DFT results

inward migration of atomic fluorine at the (0001) surface of ruthenium, the most weakly bound atom of an adsorbed layer of 5.2 F atoms/nm² (3 per cell), with the others left on the surface, from its most stable site on the surface to that 2.15 to 4.3 Å deep
functional: RPBE + harmonic transition-state theory on rescaled rev-vdW-DF2 geometries and vibrations
remark: not checked against measurements; the saddle leads to a state with a displaced host atom; the saddle leads to a state with another adatom moved
decimal logarithm of the rate constant k in reciprocal seconds at 200 °C: -69.8
decimal logarithm of the rate constant k in reciprocal seconds at 300 °C: -55.6
decimal logarithm of the rate constant k in reciprocal seconds at 400 °C: -45.6

Nb (niobium) [Im-3m, No. 229], O_i, 108-atom host supercell
functional: r2SCAN
QTAIM atomic charge q(O): -1.38 e
d_min(O-Nb): 2.05 Å
CN(O): 6
V_rel: 6.9 Å3
lowest eigenvalue of the elastic dipole tensor: 5.2 eV
middle eigenvalue of the elastic dipole P_ij: 5.2 eV

cubic yttrium oxide [Ia-3, No. 206], Ca_Y, charge 0, spin 1/2, on the Y site with 6 O at a mean 2.28 Å, about C1 symmetry, nucleus: O with 4 Y at 2.27 to 2.35 Å, 2.82 Å from the atom with the most spin
functional: HSE06
remark: a lower, rearranged state exists
a_iso(¹⁷O): -9.06 MHz
anisotropic ¹⁷O hyperfine coupling constant b (A∥ = a + 2b): -12.5 MHz
oxygen-17 quadrupole coupling constant (QCC): -1.76 MHz
η_EFG: 0.21
net unpaired spin inside the atomic Voronoi polyhedron: 0.073 electrons
s-projected spin magnetization within the atom's PAW sphere: 0.002 electrons

monoclinic gallium oxide, Zn_Ga-Cl_O complex, charge +1, spin 1/2, on the Ga site with 4 O at a mean 1.84 Å and the O site with 3 Ga at a mean 1.91 Å, about C1 symmetry, nucleus: Zn with 3 O at 1.84 to 1.93 Å and 1 Cl at 2.31 Å, part of the defect, 1.93 Å from the atom with the most spin
functional: HSE06
⁶⁷Zn electric quadrupole coupling e²qQ/h: 40.2 MHz
η_EFG: 0.78
net unpaired spin inside the atomic Voronoi polyhedron: -0.002 electrons
s-projected spin magnetization within the atom's PAW sphere: -0.003 electrons
p-projected spin magnetization within the atom's PAW sphere: -0.005 electrons
atomic d spin population ρ_d (PAW sphere): 0.007 electrons

wurtzite gallium nitride, H_i-Li_Ga complex, charge +1, spin 1, about Cs symmetry, nucleus: N with 4 Ga at 1.94 to 1.96 Å, 3.0 Å from the atom with the most spin, mean of 2 alike
functional: DD-PBE0 on HSE06 geometries
¹⁴N isotropic hyperfine coupling constant: 1.48 MHz
axial part b of the ¹⁴N hyperfine interaction (A∥ = a_iso + 2b): 1.82 MHz
¹⁴N nuclear quadrupole coupling constant: 0.43 MHz
net unpaired spin inside the atomic Voronoi polyhedron: 0.065 electrons

gas-phase dissociative ionization e⁻ + InH(NMe2)2 → InH(NMe2) + NMe2⁺ (rearranged) + 2 e⁻
functional: PBE0-D3(BJ)//ωB97X-D3(BJ)
remark: not checked against measurements
0 K thermochemical limit for the reaction: 8.22 eV

a-LaAlO3, reaction La-O + CH3OH → La-OCH3 + H-O of one molecule with one La-O bond, one representative 2.64 Å bond, the attacked lanthanum having 7 O neighbours and the leaving O having 2 Al and 1 La neighbours at 92° and 113° from the bond, pre-reaction complex
functional: r²SCAN+rVV10
remark: a learned potential made the glass; other bonds change too
La(attacked)–O(leaving) distance: 3.09 Å
La···O separation of the attacked centre and the guest molecule's O: 2.50 Å
distance between the O of the molecule and the transferred H: 1.00 Å
O(leaving)–H(transferred) distance: 1.64 Å

nitrided SiO2 on 4H-SiC(11-20), Si atom (bonded to 1 H at 1.48 Å, 1 N at 1.81 Å and 2 C at 1.82 to 1.92 Å; 5.7 Å from the defect's centre; 0.7 Å into the 4H-SiC from the interface) at interstitial H (charge -1; 2.4 Å into the amorphous SiO2 from the interface) in a stack
functional: HSE06 ΔSCF
remark: atoms' shifts narrowly missed their lab check; one small model of the interface; the frozen core made Si's shifts 12% too large in test molecules
Si 2p binding energy shift with respect to the average in the interior of defect-free 4H-SiC: -0.54 eV

α-cristobalite SiO2(101) with 4.9 single silanols per nm², band of the Si-O stretch of O bonded to Hf and Si (mixed with the Hf-O stretch of O bonded to Hf and Si; one mode per cell) at the reacting site after the step O-SiMe3* + HfCl4 → O-HfCl3* + SiMe3Cl (earlier: SiMe3(NMe2) binds at O-H and loses NMe2 as HNMe2), 1.6 nm² cell
functional: r²SCAN+rVV10
remark: such values missed their lab check in r2SCAN+rVV10; the product may have lower forms
ν̃_harm: 1031 cm-1
harmonic wavenumber after deuteration (H → D): 1033 cm-1

Hf(NMe2)4 adsorbed on AlN(10-10), with one OH on each top Al and one H on each top N, coverage 1.08 × 10¹⁴ cm⁻², molecular state
functional: HSE06-D3//r²SCAN+rVV10
remark: not checked against measurements; the surface is metastable, as it has a lower form; at best metastable, as a reacted form is lower in r2SCAN+rVV10
E_ads (negative for stable adsorption): -1.40 eV

SiH2Cl2(ads) → SiHCl2(ads) + H(ads) on Mo3Si(110) (Si termination, I precoverage 5.9 nm⁻²), slab area 1.35 × 10⁻¹⁴ cm² per cell
functional: rev-vdW-DF2
remark: this method missed its lab check on clean surfaces' barriers; an adsorbed state may be short-lived
activation barrier relative to the adsorbed reactant: 1.04 eV
reverse E_a relative to isolated adsorbed products: 0.15 eV

β-silicon nitride [P6_3/m, No. 176], C_Si-C_Si complex, total magnetization (μB): 1 for q = -1, 0 for q = -2, metastable minimum for q = -2
functional: r2SCAN
remark: one charge is never the lowest (negative U); such energies were too low in their lab check
vertical photoluminescence energy for electron capture at charge -1: 0.37 eV
vertical optical ionization energy, electron to the conduction band, initial charge state -2: 2.05 eV
E_em^vert (h⁺ capture, initial q = -2): 2.94 eV
vertical excitation energy from the VBM to the defect level, initial charge state -1: 4.62 eV

gaseous Ni(CH3O)(EtCp)
functional: ωB97X-D3(BJ)
magnitude of the dipole moment: 1.64 D

reaction Ni(EtCp)2* → Ni(EtCp)* + (EtCp)* on Al/Ni-terminated NiAl(110) precovered with 21.9 Ni per nm², slab area 1.64 × 10⁻¹⁴ cm² per cell
functional: harmonic transition-state theory on optB88-vdW//rev-vdW-DF2
remark: the same calculation in rev-vdW-DF2 missed its lab check on clean surfaces' barriers; the program warned about an electronic state; the path may rise further; only an estimate, as no saddle converged; may be too fast, as any rise to the separated fragments isn't counted
log10(k_f/s⁻¹) at 200 °C: 2.7
log10(k_f/s⁻¹) at 300 °C: 4.4
log10(k_f/s⁻¹) at 400 °C: 5.6
log10 of the reaction probability per gas-surface collision at 300 °C: 0.0

interstitial B near the interface of HfO2/SiO2 on Si(001) (model 2), 0.0 Å into the amorphous SiO2 from interface 3, the second interface of SiO2 with HfO2, bonded to 2 O at charge +3, bonded to 2 Hf + 1 O at charge -1
functional: HSE06
remark: one site in one model
total spin moment in charge state 0: 1 Bohr magnetons
nearest-neighbor distance of the B atom, to O, charge state 0: 1.334 Å
IAO partial charge on B (charge state 0): -0.14 e
Hirshfeld spin on the main spin-bearing atom, B, q = 0: 0.40 Bohr magnetons

NaCl-type MgO with 4 Ba substituted for Mg per 16 formula units, space group P1, single quasi-random configuration, relaxed stress-free cell, referred to pseudocubic axes a ≤ b ≤ c
functional: PBEsol
remark: the same calculation in r2SCAN+rVV10 missed its lab check; the rock-salt cell is probably only metastable; the rock-salt cell is partly reconstructed
polar soft-mode frequency ω_SM along b: 188 cm-1
frequency of the c-polarised soft phonon: 80 cm-1
proportion of the ionic dielectric response along a arising from the soft phonon: 0.13
relative contribution of the soft mode to the lattice dielectric constant along b: 0.12